Computed values

| crystal | space group | theory | result |
|---|---|---|---|
| Y2Ti4O11 | C2/c | r2SCAN | per-axis rms displacement of Y atoms from equilibrium at 0 K 0.038 Å; per-axis rms displacement of Ti atoms from equilibrium at 0 K 0.039 Å; per-axis rms displacement of O atoms from equilibrium at 0 K 0.056 Å |
| Pb2O(SO4) | C2/m | r2SCAN | per-axis rms displacement of Pb atoms from equilibrium at 0 K 0.038 Å; per-axis rms displacement of S atoms from equilibrium at 0 K 0.048 Å; per-axis rms displacement of O atoms from equilibrium at 0 K 0.072 Å |
| YbTaO4 | P2/c, #13 | r2SCAN | per-axis rms displacement of Yb atoms from equilibrium at 0 K 0.029 Å; per-axis rms displacement of Ta atoms from equilibrium at 0 K 0.027 Å; per-axis rms displacement of O atoms from equilibrium at 0 K 0.054 Å |
| LuBi2O4I | P4/mmm, #123 | r2SCAN | per-axis rms displacement of Lu atoms from equilibrium at 0 K 0.032 Å; per-axis rms displacement of Bi atoms from equilibrium at 0 K 0.030 Å; per-axis rms displacement of O atoms from equilibrium at 0 K 0.056 Å; per-axis rms displacement of I atoms from equilibrium at 0 K 0.044 Å |
| HgCdS2 | P-4m2, #115 | r²SCAN+rVV10 | per-axis rms displacement of Hg atoms from equilibrium at 0 K 0.049 Å; per-axis rms displacement of Cd atoms from equilibrium at 0 K 0.048 Å; per-axis rms displacement of S atoms from equilibrium at 0 K 0.054 Å |
| YAgTeSe | Cmm2, #35 | r²SCAN+rVV10 | per-axis rms displacement of Ag atoms from equilibrium at 0 K 0.054 Å; per-axis rms displacement of Y atoms from equilibrium at 0 K 0.043 Å; per-axis rms displacement of Te atoms from equilibrium at 0 K 0.040 Å; per-axis rms displacement of Se atoms from equilibrium at 0 K 0.045 Å |
| Ca5SnSe6 | C2/m | r²SCAN+rVV10 | per-axis rms displacement of Ca atoms from equilibrium at 0 K 0.052 Å; per-axis rms displacement of Sn atoms from equilibrium at 0 K 0.043 Å; per-axis rms displacement of Se atoms from equilibrium at 0 K 0.044 Å |
| Pd2P2O7 | C2/c | r2SCAN | per-axis rms displacement of Pd atoms from equilibrium at 0 K 0.035 Å; per-axis rms displacement of P atoms from equilibrium at 0 K 0.041 Å; per-axis rms displacement of O atoms from equilibrium at 0 K 0.058 Å |
| CrCl3 | C2/m, #12 | r²SCAN+U+rVV10 | per-axis rms displacement of Cr atoms from equilibrium at 0 K 0.044 Å; per-axis rms displacement of Cl atoms from equilibrium at 0 K 0.056 Å |
| Ca2SnI6 | P-31m, #162 | r²SCAN+rVV10 | per-axis rms displacement of Ca atoms from equilibrium at 0 K 0.059 Å; per-axis rms displacement of Sn atoms from equilibrium at 0 K 0.048 Å; per-axis rms displacement of I atoms from equilibrium at 0 K 0.049 Å |
| MgZnSeS | P3m1, #156 | r2SCAN | per-axis rms displacement of Mg atoms from equilibrium at 0 K 0.059 Å; per-axis rms displacement of Zn atoms from equilibrium at 0 K 0.050 Å; per-axis rms displacement of Se atoms from equilibrium at 0 K 0.045 Å; per-axis rms displacement of S atoms from equilibrium at 0 K 0.052 Å |
| stumpflite (PtSb) | - | r2SCAN | per-axis rms displacement of Pt atoms from equilibrium at 0 K 0.036 Å; per-axis rms displacement of Sb atoms from equilibrium at 0 K 0.036 Å |
| Cs2NaMn(CN)6 | P21/c | r2SCAN | per-axis rms displacement of Cs atoms from equilibrium at 0 K 0.057 Å; per-axis rms displacement of Na atoms from equilibrium at 0 K 0.070 Å; per-axis rms displacement of Mn atoms from equilibrium at 0 K 0.048 Å; per-axis rms displacement of C atoms from equilibrium at 0 K 0.073 Å; per-axis rms displacement of N atoms from equilibrium at 0 K 0.090 Å |
| Cu3PS4 | I-42m, #121 | r2SCAN | per-axis rms displacement of Cu atoms from equilibrium at 0 K 0.052 Å; per-axis rms displacement of P atoms from equilibrium at 0 K 0.045 Å; per-axis rms displacement of S atoms from equilibrium at 0 K 0.049 Å |
| CaTiSiO5 | C2/c, #15 | r2SCAN | per-axis rms displacement of Ca atoms from equilibrium at 0 K 0.053 Å; per-axis rms displacement of Ti atoms from equilibrium at 0 K 0.040 Å; per-axis rms displacement of Si atoms from equilibrium at 0 K 0.040 Å; per-axis rms displacement of O atoms from equilibrium at 0 K 0.055 Å |
| beta-Cu2HgI4 | I-42m, #121 | r²SCAN+rVV10 | per-axis rms displacement of Cu atoms from equilibrium at 0 K 0.059 Å; per-axis rms displacement of Hg atoms from equilibrium at 0 K 0.047 Å; per-axis rms displacement of I atoms from equilibrium at 0 K 0.045 Å |
| Zn2Sn2SbP3 | C2, #5 | r²SCAN+rVV10 | per-axis rms displacement of Zn atoms from equilibrium at 0 K 0.048 Å; per-axis rms displacement of Sn atoms from equilibrium at 0 K 0.038 Å; per-axis rms displacement of Sb atoms from equilibrium at 0 K 0.038 Å; per-axis rms displacement of P atoms from equilibrium at 0 K 0.049 Å |
| Y2CS | R-3m, #166 | r2SCAN | per-axis rms displacement of Y atoms from equilibrium at 0 K 0.036 Å; per-axis rms displacement of C atoms from equilibrium at 0 K 0.061 Å; per-axis rms displacement of S atoms from equilibrium at 0 K 0.048 Å |
| LaMn4Al8 | I4/mmm, #139 | r2SCAN | per-axis rms displacement of La atoms from equilibrium at 0 K 0.033 Å; per-axis rms displacement of Mn atoms from equilibrium at 0 K 0.041 Å; per-axis rms displacement of Al atoms from equilibrium at 0 K 0.052 Å |
| CuCrO2 | R-3m, #166 | r²SCAN+U | per-axis rms displacement of Cu atoms from equilibrium at 0 K 0.048 Å; per-axis rms displacement of Cr atoms from equilibrium at 0 K 0.036 Å; per-axis rms displacement of O atoms from equilibrium at 0 K 0.049 Å |
| SrGa4O7 | C2/c | r2SCAN | per-axis rms displacement of Sr atoms from equilibrium at 0 K 0.042 Å; per-axis rms displacement of Ga atoms from equilibrium at 0 K 0.038 Å; per-axis rms displacement of O atoms from equilibrium at 0 K 0.059 Å |
| beta-FeSe | P4/nmm, #129 | r²SCAN+rVV10 | per-axis rms displacement of Fe atoms from equilibrium at 0 K 0.047 Å; per-axis rms displacement of Se atoms from equilibrium at 0 K 0.044 Å |
| LaSc3S6 | P21/m, #11 | r2SCAN | per-axis rms displacement of La atoms from equilibrium at 0 K 0.035 Å; per-axis rms displacement of Sc atoms from equilibrium at 0 K 0.048 Å; per-axis rms displacement of S atoms from equilibrium at 0 K 0.050 Å |
| Eu3As2S8 | R-3c, #167 | r²SCAN+rVV10 | per-axis rms displacement of Eu atoms from equilibrium at 0 K 0.043 Å; per-axis rms displacement of As atoms from equilibrium at 0 K 0.044 Å; per-axis rms displacement of S atoms from equilibrium at 0 K 0.059 Å |